formula; symmetry; case; theory; result
ZnGePAs; R3m; +2% biaxial strain in the (0001) plane; rSCAN; "DOS within ~0.2 eV of E_F 0.193 states/eV per atom; Fermi velocity averaged over the Fermi surface 3.981 10⁵ m/s"
In2CuAgNi2; Amm2; -; DFT-PBEsol; DOS within ~0.2 eV of E_F 0.466 states/eV per atom